Calculated properties

Within HISS, Ti2CSb (P63/mmc, No. 194) is found to have a computed energy band gap of 0.00 eV.

C4H7I2NS2 (Cc, No. 9) (uniaxially strained by +2.4% along [010]) was studied in HSE06 hybrid DFT, where its computed energy band gap equals 3.19 eV.

Cd3AsCl3 (Pm) was studied in DD-RSH-CAM, where its computed energy band gap equals 2.43 eV.

Within HSE06 hybrid DFT, TaW6Ti intermetallic (P4/mmm, No. 123) is found to have a computed energy band gap of 0.00 eV.

Within MVS, Sc2Ga4AlInO12 (C2) (-1% uniaxial strain along [100]) is found to have a computed energy band gap of 3.70 eV.

Within HSE12, Li5PTe (P4/mmm) is found to have a computed energy band gap of 1.98 eV.

Within HSE06 hybrid DFT, Cu4In3Bi intermetallic (Pmm2, No. 25) is found to have a computed energy band gap of 0.00 eV.

Within r2SCAN-L, Heusler TiNi2Ga is found to have a computed energy band gap of 0.00 eV.

Cd3Hg2S4Se (I-4m2) was studied in v2-sregTM, where its computed energy band gap equals 0.36 eV.

Ta5Rh intermetallic (Cmmm, No. 65) (uniaxial [100] strain of +3%, laterally clamped) was studied in HSE06 hybrid DFT, where its computed energy band gap equals 0.00 eV.

NbCo4Al3 intermetallic (P4/mmm, No. 123) was studied in DFT-LDA, where its computed energy band gap equals 0.00 eV.

Within r2SCAN+D3(BJ), C5H4O3 (P21/c, No. 14) (P = 8 GPa) (remark: doubtful: the cell isn't fully relaxed) is found to have a computed energy band gap of 3.26 eV.

Within M08-SO, C14H24N2NiO15P4 (C2/c) (at 0.5 GPa) is found to have a computed energy band gap of 6.60 eV.

Within r2SCAN meta-GGA, TiTa4Fe5 (P4/mmm) (+1.2% biaxial strain in the (001) plane) (remark: doubtful) is found to have a computed energy band gap of 0.00 eV.

Within SCAN, Ti3Ru intermetallic (Fm-3m, No. 225) is found to have a computed energy band gap of 0.00 eV.

the molybdenum tungsten nickel silicide MoW3NiSi7 (Pmm2, No. 25) was studied in OFR2, where its computed energy band gap equals 0.00 eV.

the strontium bismuth sulfide SrBi2S6 (P-31m, No. 162) was studied in mTASK, where its computed energy band gap equals 0.71 eV.

Pb3S2Te (P-3m1, No. 164) (ordering with P3m1 symmetry, 17% of pairs unlike) was studied in DFT (PBEsol), where its computed energy band gap equals 0.29 eV.

Cs2LiNF6 (Fm-3m, No. 225) was studied in r2SCANh, where its computed energy band gap equals 3.91 eV.

ordered Nb2MoSi1.5Ge0.5 (Imma, No. 74) was studied in HSE06 hybrid DFT, where its computed energy band gap equals 0.00 eV.

B19 VPt (Pmma, No. 51) (P = 10 GPa) was studied in mBEEF, where its computed energy band gap equals 0.00 eV.

Within DFT-LDA, BaAlBr6 (Fm-3m) is found to have a computed energy band gap of 0.00 eV.

Ba2LaAcO4Cl2 (Amm2) was studied in B3LYP, where its computed energy band gap equals 4.82 eV.

Within DFT (PBEsol), FeMnCo2Pd8 intermetallic (P-31m, No. 162) is found to have a computed energy band gap of 0.00 eV.